Task: estimate the DFT-r2SCAN result for the NaTeO3(10-14) surface (R3, rhombohedral).
Answer: E_surf 0.4 J m⁻²